Task: estimate the GGA-PBE result for ordered ZnTe$_{0.25}$Se$_{0.75}$ in P$\bar{4}$3m.
Answer: Poisson's ratio ν$_{H}$ in the Hill approximation 0.290, v$_{L}$ (polycrystal) 4.073 km/s, speed of sound (shear waves, polycrystal) 2.214 km/s and Debye temperature derived from elastic moduli 251.2 K

Q: What does DFT-LDA give for ordered Ge$_{0.5}$Si$_{0.5}$O$_{2}$(010) surface in P2$_{1}$/c (6.5 Å thick film) (remark: doubtful: it includes the strain energy of another functional's geometry)?
A: The surface energy γ is 1.57 J m-2.